- freestanding (011)-oriented monoclinic ZrO2 (P21/c) thin film with a thickness of 8 cation layers, pristine surface: HSE06 on r²SCAN+rVV10 geometries (remark: not checked against measurements) surface energy per unit area (mean of both faces) 1.49 J/m2, total energy relative to the bulk m-phase (P21/c) 439.8 meV per cation, absolute vacuum-level difference between the two surfaces 0.00 eV
- freestanding (011)-oriented monoclinic HfO2 (P21/c) thin film with a thickness of 8 cation layers, H2O uptake: 4 per 37 Å² per face: PBEsol on r²SCAN+rVV10 geometries (remark: the same calculation in r2SCAN+rVV10 missed its lab check) surface energy per unit area (mean of both faces, relative to the crystal and free H2O at 0 K) -0.61 J/m2, adsorption energy per H2O relative to the bare film (negative if favorable) -1.303 eV
- free-standing (110) slab of polar orthorhombic (Pca21) Hf0.5Zr0.5O2 with 8 cation layers, c as the polar axis, Hf layers alternating with Zr layers, each surface carrying 5 adsorbed H2O per 37 Å²: r²SCAN+rVV10 (remark: this method missed its lab check) surface energy per unit area (mean of both faces, relative to the crystal and free H2O at 0 K) -0.96 J/m2, adsorption energy per H2O relative to the bare film (negative if favorable) -1.341 eV